Simulation summary

With PET-OMAD-S (machine-learned potential), we obtain for Sc2PBi (P6_3/mmc) a formation energy of -1.17 eV per atom.
Calculations on V3MoSi2 (Fmm2) with DFT (PBEsol) yield a formation energy of -0.45 eV per atom.
With DFT (PBEsol), we obtain for La2Cu2SbP (P-6m2) a formation energy of -0.86 eV per atom.
With hybrid DFT (HSE06), we obtain for AuInAg2 (P4mm) a formation energy of -0.09 eV per atom.
Calculations on HfZr2TiN2 (Pm) with MS1 (remark: doubtful: it includes the strain energy of another functional's geometry) yield a formation energy of -1.26 eV per atom.
With MS2, we obtain for Sc2AlTl (Fm-3m) a formation energy of -0.36 eV per atom.
With hybrid DFT (HSE06), we obtain for ScPd2Ga (P6_3/mmc) a formation energy of -1.00 eV per atom.
With r2SCAN+D3(BJ), we obtain for Bi2Se2IBr (Pm) a formation energy of -0.66 eV per atom.
Calculations on Co2Al2SiGe (Imma) with MACE-MPA-0 (machine-learned potential) yield a formation energy of -0.42 eV per atom.
Calculations on GaBr2I (C2/m) with DFT-LDA yield a formation energy of -0.99 eV per atom.
Calculations on VZrCN (R-3m) with vdW-DF-cx (remark: doubtful: it includes the strain energy of another functional's geometry) yield a formation energy of -1.11 eV per atom.
Calculations on Ge2Sn2SSe3 (Pmm2) with DFT (r2SCAN) yield a formation energy of -0.27 eV per atom.
With PET-OMat-S (machine-learned potential), we obtain for CuSiP2 (P-4m2) a formation energy of -0.17 eV per atom.
Calculations on La2Au2Zn4InGa (C222) with DFT (r2SCAN) yield a formation energy of -0.54 eV per atom.
Calculations on SnFe2I6 (C2/m) with r2SCAN+rVV10 yield a formation energy of -0.63 eV per atom.
Calculations on SnReS3Se (P3m1) with DFT (r2SCAN) (remark: doubtful: it includes the strain energy of another functional's geometry) yield a formation energy of -0.20 eV per atom.